First-principles data

Q: What does ωB97M-V//ωB97X-D3(BJ) give for the gas-phase dissociation Hf(NMe2)2(OMe)⁻ → Hf(NMe2)2⁻ + OCH3 (remark: not checked against measurements)?
A: The dissociation energy at 0 K is 5.12 eV.

Task: estimate the rev-vdW-DF2//r2SCAN+rVV10 result for the etch step (*O)3Si(CH3) + HF(g) → (*O)2SiF(CH3) + *OH (HF breaking the Si-O back bond) on amorphous SiO2 surface bearing 4.1 Si-CH3 groups per square nanometer (Si site with initial Si-O bond lengths of 1.61, 1.64 and 1.66 Å and Si-C of 1.84 Å, cleavage of the 1.66 Å bond, 1.45 nm² surface cell) (remark: r2SCAN+rVV10 missed its lab check on barriers; may include the release of crowding strain; one patch of a glass that a learned potential made; one site of one small amorphous model).
Answer: activation barrier (from the adsorbed state) 1.16 eV, transition-state energy (relative to the separated reactants) 0.75 eV and reverse barrier 2.36 eV

Task: estimate the harmonic transition-state theory on rev-vdW-DF2 result for the reaction Pt(cod)* → Pt(cyclo[CH2CH2CHCHCH2CHCHCH])* + H* on Si-terminated PtSi(011) (axes b < a < c) (cod: 1,5-cyclooctadiene) (remark: this method missed its lab check on barriers).
Answer: log10 of the forward rate constant in s⁻¹ (200 °C) 2.1, log10 of the forward rate constant in s⁻¹ (300 °C) 3.9, log10 of the forward rate constant in s⁻¹ (400 °C) 5.1 and log10 of the backward rate constant in s⁻¹ (300 °C, per site at unit coverages) -1.3

Q: What does r2SCAN+rVV10 give for HCOOH adsorbate on 4H-SiC(0001) with a complete Si–OH termination layer (non-dissociative adsorption, θ = 1.02 nm⁻²) (remark: an idealized termination)?
A: The deformation energy of the surface is 0.18 eV, the deformation energy of the adsorbate is 0.05 eV, the interaction energy of the deformed adsorbate and surface is -0.86 eV, the nonlocal dispersion term of the adsorption energy is -0.16 eV, the zero-point energy change on adsorption is 0.05 eV and the highest harmonic wavenumber of the adsorbate is 3085 cm-1.